* amorphous Ga-Zn oxide (Ga:Zn = 5:1), Ga atom (bonded to 4 O; 2.87 Å from the defect) at an O vacancy (charge +2; the missing O was bonded to 3 Ga; nearest metals Ga at 1.9 Å, Ga at 2.8 Å, Ga at 2.9 Å, Ga at 3.1 Å and Ga at 3.6 Å): LAK on r²SCAN geometries (remark: such values missed their lab check; a learned potential made the glass; includes a lasting rearrangement of the glass) gallium-71 quadrupolar coupling C_Q -28.8 MHz
* amorphous Ga2O3, Ga atom (bonded to 4 O; 3.06 Å from the defect) at an O vacancy (charge +2; the missing O was bonded to 3 Ga; nearest metals Ga at 1.8 Å, Ga at 2.5 Å, Ga at 2.5 Å, Ga at 2.5 Å and Ga at 3.1 Å): DFT (r2SCAN) (remark: such values missed their lab check; a learned potential made the glass; includes a lasting rearrangement of the glass) gallium-71 quadrupolar coupling C_Q 24.6 MHz, asymmetry parameter of the nuclear quadrupole interaction 0.42
* amorphous In-Ga-Zn oxide (In:Ga:Zn = 1:4:1), Ga atom (bonded to 4 O; 2.48 Å from the defect) at an O vacancy holding one H (charge +1; as H on metal; the missing O was bonded to 3 Ga; nearest metals Ga at 1.8 Å, Ga at 2.0 Å, Ga at 2.5 Å, Ga at 3.4 Å and In at 3.6 Å): DFT (r2SCAN) (remark: such values missed their lab check; a learned potential made the glass) gallium-71 quadrupolar coupling C_Q 22.8 MHz, asymmetry parameter of the nuclear quadrupole interaction 0.42
* amorphous In-Ga oxide (In:Ga = 1:5), Ga atom (bonded to 4 O; 3.75 Å from the defect) at an O vacancy (charge 0; the missing O was bonded to 3 Ga; nearest metals Ga at 1.5 Å, Ga at 2.0 Å, Ga at 2.1 Å, In at 3.5 Å and Ga at 3.7 Å): HSE06 on r²SCAN geometries (remark: such values missed their lab check; a learned potential made the glass) gallium-71 quadrupolar coupling C_Q 25.9 MHz
* gallium zinc oxide (amorphous, 2 Ga per 1 Zn), Ga atom (bonded to 4 O at 1.83 to 1.89 Å) (the highest in coupling of 3 such), no defects, quench #7: LAK on r²SCAN geometries (remark: such values missed their lab check; a learned potential made the glass) gallium-71 quadrupolar coupling C_Q 18.5 MHz
* amorphous mixed oxide of indium, gallium and zinc in the atomic proportions 2:3:1, Ga atom (bonded to 4 O; to 5 O without the defect; 3.42 Å from the defect) at an O vacancy (charge +2; the missing O was bonded to 1 In and 2 Ga; nearest metals Ga at 2.4 Å, In at 2.5 Å, Ga at 3.4 Å, In at 3.4 Å and Ga at 3.4 Å): HSE06 on r²SCAN geometries (remark: such values missed their lab check; a learned potential made the glass; includes a lasting rearrangement of the glass; the sign means little, as η is near 1) gallium-71 quadrupolar coupling C_Q -12.0 MHz
* amorphous mixed oxide of indium, gallium and zinc in the atomic proportions 3:2:1, Ga atom (bonded to 5 O at 1.91 to 2.01 Å), no defects, quench #5: r²SCAN with semicore states (remark: such values missed their lab check; a learned potential made the glass) gallium-71 quadrupolar coupling C_Q 19.6 MHz
* amorphous In-Ga oxide (In:Ga = 1:1), Ga atom (bonded to 4 O; 3.95 Å from the defect) at an O vacancy holding one H (charge -1; as H on metal; the missing O was bonded to 3 In and 1 Ga; nearest metals In at 1.6 Å, Ga at 1.7 Å, In at 2.4 Å, In at 2.4 Å and Ga at 3.6 Å): LAK on r²SCAN geometries (remark: such values missed their lab check; a learned potential made the glass; metals trap two of the electrons, and in HSE06 such forms are almost never as stable as charge +1) gallium-71 quadrupolar coupling C_Q 16.3 MHz
* indium gallium oxide (amorphous, 1 In per 2 Ga), Ga atom (bonded to 5 O; 2.69 Å from the defect) at interstitial H (charge +1; as a hydroxyl; nearest metals Ga at 2.5 Å, Ga at 2.7 Å, Ga at 2.7 Å, In at 2.7 Å and Ga at 3.3 Å): HSE06 on r²SCAN geometries (remark: such values missed their lab check; a learned potential made the glass) gallium-71 quadrupolar coupling C_Q 30.9 MHz